DFT results

When BeHg6Te7 (space group R3) is calculated with WC (remark: doubtful: it includes the strain energy of another functional's geometry), the formation energy is -0.1 eV per atom.
When Cd7Gd3 (space group No. 65) is calculated with MACE-MPA-0 (machine-learned potential), the formation energy is -0.3 eV per atom.